Simulation summary

Within DFT-r2SCAN, Pt3AuB in C2/m is found to have a platinum 5d density of states at the Fermi energy per eV per platinum atom of 0.29, a gold 5d density of states at the Fermi energy per eV per gold atom of 0.12 and a boron 2p density of states at the Fermi energy per eV per boron atom of 0.15.